PBEsol on rescaled r2SCAN geometries run on added oxygen atom in amorphous Ti42C17N41, in one cell, at the highest saddle of the easiest endless path, with nearby atoms Ti 1.88, Ti 2.00, Ti 2.01 Å away, without zero-point energy (remark: not checked against measurements; for H in metallic glasses such barriers are mostly above the measured ones; a learned potential made the glass) finished: per-atom activation energy of the permeation coefficient with spin-triplet O2 gas as the reference = -0.57 eV, diffusion activation energy ED = 2.98 eV
DD-PBE0 on HSE06 geometries run on monoclinic ZrO2 (No. 14), lanthanum–vacancy complex (La_Zr–V_O), charge 0, spin 1/2, on the O site with 3 Zr at a mean 2.09 Å, about C1 symmetry, nucleus: Zr with 6 O at 2.07 to 2.17 Å, 3.6 Å from the atom with the most spin (remark: not checked against measurements) finished: ⁹¹Zr quadrupole coupling constant CQ = -55.6 MHz